Calculated properties

Calculations on a (110)-oriented TiCoCuAl surface (No. 99) (7.9 Å film) with DFT (PBE) (remark: doubtful: it includes the strain energy of another functional's geometry) yield a surface energy of 1.59 J/m2. Calculations on a (010)-oriented IrPtGeSi surface (No. 11) (3.6 Å film) with CHGNet 0.3.0 (machine-learned potential) yield a surface energy of 0.92 J/m2. With DFT (PBEsol), we obtain for a (100)-oriented LiBe₂PbGe surface (No. 129) (5.9 Å film) (remark: doubtful: it includes the strain energy of another functional's geometry) a surface energy of 0.58 J/m2. Calculations on the (11-20) surface of NaSn2As2 (R-3m) (8.1 Å film) with MACE-MPA-0 (machine-learned potential) yield a surface energy of 0.44 J/m2. With DFT (PBEsol), we obtain for a (100)-oriented In₃AsSb₂ surface (No. 119) (4.5 Å film) a surface energy of 0.40 J/m2. With vdW-DF2, we obtain for a (10-10)-oriented NiCdSn₂ surface (No. 164) (7.3 Å film) a surface energy of 0.53 J/m2. With DFT (PBE), we obtain for a (11-20)-oriented ordered Sc₀.₅Al₀.₅N surface (No. 156) (10.0 Å film) a surface energy of 1.34 J/m2. With SCAN, we obtain for the (010) surface of Al2GaAs3 (Imm2) (6.1 Å film) (remark: doubtful: it includes the strain energy of another functional's geometry) a surface energy of 0.94 J/m2. Calculations on the (100) surface of PtBi2 (I4/mmm) (10.2 Å film) with DFT (PBE) yield a surface energy of 0.45 J/m2. With PBEsol+D3(BJ), we obtain for a (100)-oriented MgGaN surface (No. 129) (4.8 Å film) (remark: doubtful: it includes the strain energy of another functional's geometry) a surface energy of 2.02 J/m2. With DFT (PBE), we obtain for a (0001)-oriented ilmenite LiNbO₃ surface (18.9 Å film) (remark: doubtful: it includes the strain energy of another functional's geometry) a surface energy of 0.32 J/m2. With DFT (PBEsol), we obtain for a (0001)-oriented hcp Sc surface (7.6 Å film) a surface energy of 1.37 J/m2. Experiment gives SiO2 (quartz, P3121) a surface energy of 1.03 J/m² ((10-10) face). With non-SCC DFTB (tight binding), we obtain for a (10-10)-oriented SiO₂ surface (No. 155) (9.3 Å film) a surface energy of 1.01 J/m2. Calculations on the (11-20) surface of Ca2N (R-3m) (7.1 Å film) with r2SCAN+rVV10 (remark: doubtful: it includes the strain energy of another functional's geometry) yield a surface energy of 0.99 J/m2. Experimentally, Si3N4 (phase not stated) has a mean surface energy of 1.8 J/m² (clean powder). With PET-OMAD-S (machine-learned potential), we obtain for the (0001) surface of beta-Si3N4 (P63/m) (4.4 Å film) a surface energy of 2.96 J/m2. With DFT (r2SCAN), we obtain for a (11-20)-oriented NbP surface (No. 187) (4.9 Å film) a surface energy of 2.36 J/m2. Calculations on a (100)-oriented TiVCo₂Si₂ surface (No. 31) (7.2 Å film) with PET-MAD-S 1.6 (machine-learned potential) yield a surface energy of 3.04 J/m2. With WC, we obtain for a (11-20)-oriented CSi₃ surface (No. 160) (5.0 Å film) (remark: doubtful: it includes the strain energy of another functional's geometry) a surface energy of 1.23 J/m2. With DFT (r2SCAN), we obtain for a (11-20)-oriented ordered HgSe₀.₅Te₀.₅ surface (No. 156) (9.1 Å film) (remark: doubtful: it includes the strain energy of another functional's geometry) a surface energy of 0.11 J/m2. When MgO (NaCl structure, Fm-3m) is measured, the surface energy is 1.2 J/m² ((100) face, cleavage). Calculations on a (100)-oriented MgO surface (No. 136) (13.9 Å film) with DFT (PBE) yield a surface energy of 0.93 J/m2. With DFT (r2SCAN), we obtain for a (001)-oriented ordered W₀.₅Mo₀.₅ surface (No. 11) (20.5 Å film) (remark: doubtful: it includes the strain energy of another functional's geometry) a surface energy of 3.67 J/m2. Calculations on a (110)-oriented TiSnS₄ surface (No. 74) (7.6 Å film) with DFT (PBE) yield a surface energy of 0.25 J/m2. With DFT (PBE), we obtain for a (110)-oriented Cs₂ScInF₆ surface (No. 225) (6.7 Å film) a surface energy of 0.09 J/m2. As measured, ZrO2 (monoclinic, P21/c) has a mean surface energy of 2.9 J/m² (surface enthalpy, hydrated surface, averaged over facets, calorimetry on nanoparticles). Calculations on a (100)-oriented rutile-type ZrO₂ surface (4.9 Å film) with DFT (PBE) yield a surface energy of 0.97 J/m2.